First-principles data

r2SCAN+rVV10 gives a CuInP2S6-type monolayer of CuInP2Se6 (at +4% biaxial strain, uniform polarization reversal at fixed lattice, starting with the dipole pointing up, s is the path length over all atoms) (remark: not checked against measurements) an electrostatic potential jump across the slab at s = 0.39 Å, top minus bottom vacuum of 0.35 V, an electrostatic potential jump across the slab at s = 0.76 Å, top minus bottom vacuum of 0.28 V, an electrostatic potential jump across the slab at s = 1.28 Å, top minus bottom vacuum of 0.15 V, an electrostatic potential jump across the slab at s = 1.63 Å, top minus bottom vacuum of 0.11 V, an electrostatic potential jump across the slab at s = 2.07 Å, top minus bottom vacuum of 0.07 V and an electrostatic potential jump across the slab at s = 2.48 Å, top minus bottom vacuum of 0.00 V.